First-principles data

## arsenic dopant replacing silicon at site 1 of atomic plane 5 (coordinated by 4 Si) at the interface between silicon and amorphous Ti0.50Si0.50, sample 3
r2SCAN (VASP, relaxed, k points: 4) results
segregation energy from the bulk: -0.0647 eV
shift of the electron barrier: -0.390 eV
volume added by the dopant: 0.758 Å³

## Ga dopant occupying Si site 2 in layer 2 of an amorphous Ti0.50(Si,Ge)0.50 contact to Si0.5Ge0.5 (2 Ge and 2 Si nearest neighbors, sample 3)
HSE06 (our DFT code, unrelaxed) results
segregation energy from the bulk: -0.494 eV
shift of the electron barrier: 0.326 eV

## sample 11 of the a-Ti0.50(Si,Ge)0.50/Si0.5Ge0.5 contact stack with Al in place of Ge in the film (site 5, coordination shell of 2 Ti, 2 Ge and 2 Si)
PET-MAD (a learned potential, unrelaxed) results
segregation energy from the bulk: -0.269 eV

## gallium dopant replacing silicon at site 4 of atomic plane 4 (coordinated by 4 Si) at the interface between silicon and amorphous Ti0.33Si0.67, sample 1
PET-MAD (a learned potential, unrelaxed) results
segregation energy from the bulk: -0.0273 eV

## In_Si point defect in layer 1 of Si0.5Ge0.5/a-Ti0.33(Si,Ge)0.67 interface sample 2 (site 2, coordination environment: 1 Ti, 2 Ge, 2 Si)
HSE06 (VASP, unrelaxed) results
segregation energy from the bulk: -0.506 eV
shift of the electron barrier: 0.265 eV

## phosphorus dopant replacing silicon at site 2 of atomic plane 4 (coordinated by 4 Si) at the interface between silicon and amorphous Co0.50Si0.50, sample 1
PET-MAD (a learned potential, unrelaxed) results
segregation energy from the bulk: -0.0784 eV

## Sn for Si in plane 3 (site 1, with 4 Si as neighbours) at a contact of amorphous Ti0.50Si0.50 on Si, sample 3
PET-MAD (a learned potential, unrelaxed) results
segregation energy from the bulk: 0.0604 eV

## boron incorporated interstitially in an amorphous Ti0.50Si0.50 film contacting Si (site 3 of sample 1, with 1 titanium and 3 silicon neighbors)
r2SCAN (VASP, relaxed) results
segregation energy from the bulk: -0.605 eV
shift of the electron barrier: -0.0162 eV
volume added by the dopant: 1.66 Å³

## a-Ti0.50(Si,Ge)0.50/Si0.5Ge0.5 (contact sample 3, dopant: B on Ge, plane 3, site 3, NN: 2 Ge, 2 Si)
PET-MAD (a learned potential, unrelaxed) results
segregation energy from the bulk: 0.129 eV

## sample 5 of the junction between amorphous Ti0.50(Si,Ge)0.50 and the underlying Si0.5Ge0.5 with one Se atom in an interstice of the film (site 3, coordination shell of 3 Ti, 3 Ge and 2 Si)
r2SCAN (VASP, relaxed) results
segregation energy from the bulk: -2.70 eV
shift of the electron barrier: 0.0508 eV
volume added by the dopant: 15.1 Å³

## S_Si at film site 11 (coordinated by 7 Ti and 2 Si) of the a-Ti0.50(Si,Ge)0.50/Si0.5Ge0.5 contact (sample 7)
PET-MAD (a learned potential, unrelaxed) results
segregation energy from the bulk: -1.64 eV

## Sb for Si in plane 1 (site 2, with 2 Ge and 2 Si as neighbours) at a contact of amorphous Ti0.50(Si,Ge)0.50 on Si0.5Ge0.5, sample 11
HSE06 + spin-orbit coupling results
segregation energy from the bulk: -1.12 eV
shift of the electron barrier: -0.547 eV

## indium dopant replacing silicon at site 4 of atomic plane 4 (coordinated by 4 Si) at the interface between silicon and amorphous Pt0.50Si0.50, sample 1
r2SCAN (VASP, relaxed, spin orbit: False) results
segregation energy from the bulk: -0.069 eV
shift of the electron barrier: 0.284 eV
volume added by the dopant: 6.15 Å³

## tin dopant replacing silicon at site 1 of atomic plane 4 (coordinated by 4 Si) at the interface between silicon and amorphous Pt0.50Si0.50, sample 3
HSE06 + spin-orbit coupling results
segregation energy from the bulk: 0.0833 eV
shift of the electron barrier: 0.00213 eV

## S_Si in the film at the a-Ti0.50Si0.50/Si interface (wide sample 3, site 1, coordination: 2 Ti, 3 Si)
HSE06 + spin-orbit coupling results
segregation energy from the bulk: -2.66 eV
shift of the electron barrier: 0.0835 eV

## arsenic replacing silicon at site 7, surrounded by 4 Ti, 2 Ge and 2 Si, in an amorphous Ti0.33(Si,Ge)0.67 film contacting Si0.5Ge0.5 (sample 4)
r2SCAN (VASP, relaxed) results
segregation energy from the bulk: -0.979 eV
shift of the electron barrier: -0.0226 eV
volume added by the dopant: 2.83 Å³

## indium dopant replacing silicon at site 2 of atomic plane 3 (coordinated by 4 Si) at the interface between silicon and amorphous Ti0.50Si0.50, sample 9
r2SCAN (VASP, relaxed, spin orbit: False) results
segregation energy from the bulk: -1.28 eV
shift of the electron barrier: 0.247 eV
volume added by the dopant: 4.94 Å³

## Se dopant occupying Si site 3 in plane 1 of an amorphous Ti0.50Si0.50 contact to Si (6 Ti and 2 Si nearest neighbors, sample 11)
HSE06 (our DFT code, unrelaxed) results
segregation energy from the bulk: -1.95 eV
shift of the electron barrier: -0.0877 eV

## carbon dopant on germanium site 17 (surrounded by 5 Ti, 1 Ge and 3 Si) in an amorphous Ti0.50(Si,Ge)0.50 contact layer on Si0.5Ge0.5 (wide sample 3)
HSE06 + spin-orbit coupling results
segregation energy from the bulk: -1.72 eV
shift of the electron barrier: -0.00338 eV

## P dopant occupying Si site 3 in plane 1 of an amorphous Ti0.50Si0.50 contact to Si (4 Ti and 2 Si nearest neighbors, sample 14)
PET-MAD (a learned potential, unrelaxed) results
segregation energy from the bulk: -0.36 eV

## P_Si point defect in layer 1 of Si0.5Ge0.5/a-Ni0.50(Si,Ge)0.50 interface sample 3 (site 3, coordination environment: 3 Ni, 2 Ge, 1 Si)
r2SCAN (VASP, relaxed) results
segregation energy from the bulk: -1.03 eV
shift of the electron barrier: -0.0492 eV
volume added by the dopant: -2.61 Å³

## Sb for Ge in plane 4 (site 1, with 4 Ge as neighbours) at a contact of amorphous Ti0.50Ge0.50 on Ge, sample 1
HSE06 + spin-orbit coupling results
segregation energy from the bulk: -0.436 eV
shift of the electron barrier: -0.628 eV

## boron incorporated interstitially in an amorphous Ti0.50Ge0.50 film contacting Ge (site 1 of sample 2, with 3 titanium and 5 germanium neighbors)
r2SCAN (VASP, relaxed) results
segregation energy from the bulk: 0.303 eV
shift of the electron barrier: 0.0853 eV
volume added by the dopant: 6.41 Å³

## Sb in a void of the film (site 1, with 2 Ti and 8 Si as neighbours) at a contact of amorphous Ti0.50Si0.50 on Si, sample 4
r2SCAN (VASP, relaxed, spin orbit: False) results
segregation energy from the bulk: 0.412 eV
shift of the electron barrier: 0.0492 eV
volume added by the dopant: 12.5 Å³

## Al dopant occupying Si site 1 in plane 1 of an amorphous Zr0.50Si0.50 contact to Si (1 Zr and 4 Si nearest neighbors, sample 1)
PET-MAD (a learned potential, unrelaxed) results
segregation energy from the bulk: -0.549 eV

## sample 3 of the a-Ti0.33(Si,Ge)0.67/Si0.5Ge0.5 contact stack with P in place of Ge in the film (site 6, coordination shell of 3 Ti, 1 Ge and 2 Si)
r2SCAN (VASP, relaxed) results
segregation energy from the bulk: -1.07 eV
shift of the electron barrier: -0.0399 eV
volume added by the dopant: -0.830 Å³

## sulfur dopant replacing silicon at site 1 of atomic plane 4 (coordinated by 4 Si) at the interface between silicon and amorphous Hf0.50Si0.50, sample 4
PET-MAD (a learned potential, unrelaxed) results
segregation energy from the bulk: -0.11 eV

## arsenic dopant replacing silicon at site 1 of atomic plane 3 (coordinated by 4 Si) at the interface between silicon and amorphous Zr0.50Si0.50, sample 1
r2SCAN (VASP, relaxed) results
segregation energy from the bulk: -0.663 eV
shift of the electron barrier: -0.550 eV
volume added by the dopant: 1.52 Å³

## sample 1 of the Ge/amorphous Ni0.50Ge0.50 junction with C in place of Ge at site 1 of the film (neighbour shell of 4 Ge)
r2SCAN (VASP, relaxed) results
segregation energy from the bulk: 0.0112 eV
shift of the electron barrier: -0.195 eV
volume added by the dopant: -24.4 Å³

## amorphous Ti0.50Ge0.50 contact on Ge (sample 1) with Ga in place of the Ge atom at site 7 in the film (adjacent to 7 Ti and 1 Ge)
HSE06 + spin-orbit coupling results
segregation energy from the bulk: 0.17 eV
shift of the electron barrier: 0.0212 eV

## phosphorus incorporated interstitially in an amorphous Pt0.50Si0.50 film contacting Si (site 1 of sample 1, with 4 platinum and 2 silicon neighbors)
PET-MAD (a learned potential, unrelaxed) results
segregation energy from the bulk: 1.35 eV